Calculated properties

| crystal | symmetry | case | measured | theory | remark | result |
|---|---|---|---|---|---|---|
| amorphous In-Ga-Zn oxide (In:Ga:Zn = 4:1:1) | - | O atom (neighbours In at 2.23 Å (which has 6 O), In at 2.23 Å (6 O), In at 2.23 Å (6 O)), defect-free, quenched sample 7, 1 eV broadening, energy scale calibrated to ZnO's measured peak | - | r²SCAN with a full core hole | such values missed their lab check; a learned potential made the glass | photon energy at which the O K-edge absorption cross section first reaches 0.25 Mb 530.90 eV; normalized first moment of the O K-edge XAS spectrum over 528–548 eV 537.66 eV; oxygen K-edge absorption peak energy (1st of 3 peaks) 532.7 eV; O K-edge absorption peak energy (2nd of 3 peaks) 535.5 eV; hν at O K-edge XAS peak 3 of 3 539.4 eV |
| wurtzite ZnO | P63mc | P on O's site, net spin 1 μB at charge 0 and 0 μB at charge -1 | ZnO (P63mc): defect level above the valence band 130 meV (for P, acceptor, P on O site) | DD-r²SCAN | - | trap level Et − Ev (0/-1) 2.25 eV; trap depth Ec − Et (0/-1) 1.10 eV |
| short-circuited TaN(111)/Pca2_1-Hf0.5Zr0.5O2(001)/TaN(111) heterostructure with each electrode terminated by its Ta plane | - | tFE = 10 cation layers, ordered cations, B1-TaN strained to the FE lattice, abrupt monodomain model, P vs. cubic fluorite | - | TASK on r²SCAN+rVV10 geometries | the same calculation in HSE06 missed its lab check; an electrode reconstructed | n-type SBH (polarization away from the interface) 1.29 eV; electron barrier height for polarization directed toward the interface 2.18 eV; hole injection barrier at the electrode from which the polarization points away 4.06 eV; hole SBH at the interface on the head side of the polarization vector 3.17 eV |
| m-zirconia | - | C substitutional on O next to a Mg substitutional on Zr, charge -1, spin 1/2, on the O site with 3 Zr at a mean 2.09 Å, about C1 symmetry, nucleus: O with 3 Zr at 2.04 to 2.13 Å, 2.81 Å from the atom with the most spin | - | r²SCAN on HSE06 geometries | this charge is never the stable one | N↑ − N↓ in the atom's Voronoi cell 0.008 electrons |
| gaseous GaH2(AsH3) | - | name: (arsine)dihydridogallium | - | binary-encounter-Bethe (BEB) theory on G0W0 levels//ωB97X-D3(BJ) | not checked against measurements | electron kinetic energy at the ionisation cross-section peak (E_peak) 60 eV |
| gas-phase ion-pair formation e⁻ + Hf(NMe2)3(OSiH3) → Hf(NMe2)2(OSiH3)⁺ + NMe2⁻ + e⁻ | - | - | - | r²SCAN-D4//ωB97X-D3(BJ) | not checked against measurements | thermodynamic threshold energy at 0 K 9.14 eV |
| tetragonal Ta4N5 | I4/m, no. 87 | Bi substitutional on N, most stable of the symmetry-inequivalent sites | - | r²SCAN | - | partial charge on bismuth from Bader analysis 0.35 e; magnetic moment on the Bi atom 0 μ_B; relaxation volume 15.0 Å3; shortest Bi-N interatomic distance 2.40 angstrom; shortest Bi-Ta interatomic distance 2.75 angstrom |
| oxygen-deficient, yttrium-doped HfO2 in the tetragonal P42/nmc structure (compensating vacancies on 3.12% of O sites, dopants on 12.5% of cation sites and filling one by one the adjacent cation layers stacked along b of the polar cell) | - | relaxed lattice, Hf28Y4O62 simulation cell | - | LDA | not checked against measurements; the tetragonal cell is distorted, and is tetragonal only on average | mean electronic dielectric constant 5.04 |
| HfZrO4 | Pc | Y on Zr's site, polar orthorhombic phase, Hf and Zr in alternate (001) planes, charge +1, spin 1, about C1 symmetry, nucleus: Zr with 7 O at 2.08 to 2.19 Å, 2.13 Å from the atom with the most spin | - | DD-PBE0 on HSE06 geometries | a lower, rearranged state exists; the isotropic part is numerically unsure by about 3 MHz; the isotropic part lacks core polarization | isotropic component of the ⁹¹Zr hyperfine tensor 7.64 MHz |
| reaction Zr(CH3)Cl3* → ZrCl3* + CH3* on Al-terminated D0₂₃-ZrAl3(110) | - | - | - | rev-vdW-DF2 | this method puts whole depositions too far uphill | ΔEr (each adsorbed species calculated separately) 0.48 eV |
| α-cristobalite SiO2(101) slab with single (Q3) silanols at a coverage of 4.9 nm⁻² | - | Ga atom (in C2H7GaN; bonded to N and C, and to 2 O of the surface) of the adsorbed product of the step O-GaEt2* + NH3 → O-GaEt(NH2)* + C2H6 (earlier: GaEt3 binds at O-H and loses Et as C2H6), at a coverage of 0.61/nm² | - | HSE06 ΔSCF on r²SCAN+rVV10 geometries | its lab check passed, but had no case like this; its calibration, in a metal, may not carry over; the product may have lower forms | BE(Ga 2p3/2) relative to E_vac of the surface prior to adsorption (single-line experimental calibration) 1123.60 eV |
| substitutional hydrogen on an oxygen site, H_O, in amorphous indium gallium tin oxide (In:Ga:Sn = 1:1:1) | - | mean over sites, Fermi level at the conduction band minimum, against ½O2 and ½H2 | - | HSE06 | a learned potential made the glass; not checked against measurements | energy of formation for charge state +1 3.29 eV |